Simulation summary

| compound | space group | case | functional | remark | BSE-calculated cross-section σ at the first peak of the phosphorus K-edge NEXAFS spectrum [Mb] |
|---|---|---|---|---|---|
| wurtzite-derived Zn2PN3 | - | - | the Bethe-Salpeter equation for an X-ray absorption spectrum (on r2SCAN's bands) | - | 0.67 |
| rhombohedral HgInPSe | R3m, rhombohedral | - | the Bethe-Salpeter equation for an X-ray absorption spectrum (on r2SCAN's bands) | - | 0.32 |
| trigonal CsP3O8 | P-3, trigonal | - | the Bethe-Salpeter equation for an X-ray absorption spectrum (on r2SCAN's bands) | at one of P's 2 sites | 0.70 |
| triclinic P | P-1, triclinic | - | the Bethe-Salpeter equation for an X-ray absorption spectrum (on r2SCAN's bands) | at one of P's 12 sites | 0.80 |
| CdSnP2 chalcopyrite | - | - | the Bethe-Salpeter equation for an X-ray absorption spectrum (on r2SCAN's bands) | - | 0.23 |
| triclinic Li3Bi5(PO4)6 | P1, triclinic | element: P, site: P3 | the Bethe-Salpeter equation for an X-ray absorption spectrum (on r2SCAN's bands) | at one of P's 6 sites | 0.79 |
| trigonal Li2CeP2 | P-3m1, trigonal | - | the Bethe-Salpeter equation for an X-ray absorption spectrum (on r2SCAN's bands) | - | 0.17 |